First-principles data

Al₀.₁₈₇₅Ga₀.₈₁₂₅N/Al₀.₂₅Ga₀.₇₅N heterojunction, pseudomorphic on Al₀.₁₈₇₅Ga₀.₈₁₂₅N(0001) / HSE06 + spin-orbit coupling / electron barrier from the first layer into the second: 0.0959 eV / calculated first layer's gap: 3.60 eV / calculated second layer's gap: 3.75 eV
InP/In₀.₆₂₅Al₀.₃₇₅P heterojunction, pseudomorphic on In₀.₈₁₂₅Al₀.₁₈₇₅P(001) / HSE06 + spin-orbit coupling / electron barrier from the first layer into the second: 0.507 eV / hole barrier from the first layer into the second: 0.187 eV / calculated first layer's gap: 1.41 eV / calculated second layer's gap: 2.10 eV